First-principles data

formula  space group  system  functional  remark  result  measured
Cd1 K1 Nd1 Te3 (100) surface  Cmcm, No. 63  against: water  HSE06, as a correction to r2SCAN+rVV10  a learned potential puts a cut that couldn't be used 0.06 J/m² lower; 4f levels left out  ionisation energy by HSE06 4.89 eV; electron affinity by HSE06 3.01 eV  -
monoclinic ZnWO4  -  -  r²SCAN  -  density 7.91 g/cm³; energy above competing phases -54 meV/atom; cohesive energy 5.61 eV/atom  density 7.872 g/cm³ (sanmartinite, X-ray density)